First-principles data

According to r2SCAN+SOC, ZrSi3CGe3 (space group R3m) has a volume of 19.9 Å³/atom.
According to PET-MAD-S 1.6+D3(BJ) (machine-learned potential), Ti3HfSi2C6 (space group P3m1) (remark: without LO-TO splitting) has a highest zone-center phonon frequency of 833 cm-1.
At the MACE-MPA-0 (machine-learned potential) level, SnOs2MnSc2 (space group P-3m1) shows a bulk modulus of 147 GPa.
At the BLYP level, Nb4N5 (space group I4/m) (+0.75% uniaxial deformation along [100]) shows a density of states within about 0.2 eV of the Fermi level of 0.232 states/eV per atom.
According to HSE06+BSE, r-BN (space group R3m) ((0001) plane strained biaxially by +2%, remaining dimensions unchanged) has a binding energy of the lowest direct exciton of 0.827 eV, an energy of the lowest bright exciton of 5.015 eV and a refractive index at 589 nm with excitons of 2.237. In experiments on unstrained BN (hexagonal, P63/mmc), the exciton binding energy is 130 meV. In experiments on unstrained BN (phase not stated), the refractive index is 2.117 (at 589 nm, cation coordination 4, mean if anisotropic).
At the vdW-DF3-opt2 level, BSi2As (space group I-42d) (under 4.5 GPa pressure) shows a lowest optical phonon at the zone centre (negative if imaginary) of 142.2 cm⁻¹.
According to r2SCAN+rVV10, CdGe2SeTe2 (space group P3m1) has a lowest optical phonon at the zone centre (negative if imaginary) of 42.79 cm⁻¹.
At the WC level, AgPd3 (space group I4/mmm) shows a volume of 15.1 Å³/atom.